Simulation summary

[r2SCAN] Co8Al7W (Fd-3m), far pair: DOS near EF (about ±0.4 eV) = 0.443 states/eV per atom, spin polarization near the Fermi level = 43.84 %, total spin magnetic moment of the cell = 6.994 μ_B, largest on-site spin moment = 0.703 μ_B, E(pair) − E(isolated defects) = -0.159 eV
[PET-OMat-S (machine-learned potential)] Nb2TaMo6 (C2/m): B0 = 227 GPa
[r2SCAN] CaAgZnSi2 (I-4m2): DOS near EF (about ±0.4 eV) = 0.185 states/eV per atom
[GAM] Pt2AuAg3 (P-3m1): calculated band-gap energy = 0.00 eV